DFT-r2SCAN gives Naᵢ diffusion in tantalum(III) nitride (P6̄2m) a q_Bader(Na) at the transition state of 0.77 e, a local magnetic moment on Na in the transition state of 0 μ_B, a transition-state relaxation volume of 18.2 Å^3, a shortest Na-N interatomic distance at the saddle point of 1.96 Å and a shortest Na-Ta interatomic distance at the saddle point of 2.09 Å.